Computed values

formula  case  functional  mean atomic charge of Ga from Bader analysis [e]  mean atomic charge of Zr from Bader analysis [e]  mean atomic charge of Zn from Bader analysis [e]  mean atomic charge of N from Bader analysis [e]
rock-salt GaN co-doped with 25 at.% Zn and 25 at.% Zr (cation basis)  stress-free, one quasi-random Ga24Zn12Zr12N48 cell  r2SCAN+rVV10  1.70  2.38  1.16  -1.73